Calculated properties

crystal; space group; case; functional; density of states within about 0.4 eV of the Fermi level [states/eV per atom]
SrMgPdGe₂; I4̄m2; substitutional In on the Pd site, 1 in every 5 substituted; MS-B86bl; 0.272
Ti₈GaC₄; I4/m; neutral interstitial O atom, 26-atom simulation cell; LDA; 0.557
TiTa₂NiSi₄; Pmm2; substitutional Mo on the Ti site, 1 in every 4 substituted; PBEsol; 0.547
Zr₃TiSeTe₇; P3m1; neutral vacancy on the Zr sublattice (site 3 of 3), 36-atom simulation cell; HSE06+D3(BJ); 0.254